DFT results

## pre-reactive complex for gas-phase ligand exchange between Zr(CH₃)₃Cl and Al(CH₃)₃ to form Zr(CH₃)₄ and Al(CH₃)₂Cl, spin singlet
ωB97X-D3(BJ) results
d(Al–Cl) for the bond formed by the reaction: 4.44 angstrom
Mayer bond order of the Al–Cl bond formed in the reaction: 0.00

## product adduct in the gas-phase ligand-exchange reaction of MoH₃Cl₂ with AlH₃ to give MoH₄Cl and AlH₂Cl, doublet spin state
ωB97X-D3(BJ) results
d(Al–Cl) for the bond formed by the reaction: 2.11 angstrom
Mayer bond order of the Al–Cl bond formed in the reaction: 1.16

## pre-reactive complex for gas-phase ligand exchange between WO₂(CH₃)Cl and Al(CH₃)₃ to form WO₂(CH₃)₂ and Al(CH₃)₂Cl, spin singlet
ωB97X-D3(BJ) results
d(Al–Cl) for the bond formed by the reaction: 4.09 angstrom
Mayer bond order of the Al–Cl bond formed in the reaction: 0.00